First-principles data

Compound & Symmetry & Case & Functional & Result \\
\hline
ordered InAs0.5Sb0.5(11-20) surface & R-3m & thickness t = 6.2 Å & MACE-MPA-0 (machine-learned potential) & surface energy 0.4 J/m2 \\
SnBiSbTe4 & R3m & - & LDA & min. optical phonon freq. at Γ (imag. as negative) 35.87 cm^-1 \\
ordered GaAs0.25Sb0.75 & R3m & substitutional sulfur on the arsenic site (S_As), 1 out of 4 & PBE & substitutional energy 0.1 eV \\
InGaAlP3 & Imm2 & neutral missing indium atom (v_In), simulation box of 30 atoms & PBEsol & total spin moment m_s of the cell 1.073 μ_B; maximum spin magnetic moment on a single atom 0.125 μ_B \\